Computed values

At the r2SCAN meta-GGA level, alpha-cobalt metal [P6_3/mmc] shows a B_0 of 220 GPa. In experiments on it, the bulk modulus is 191.4 GPa (300 K).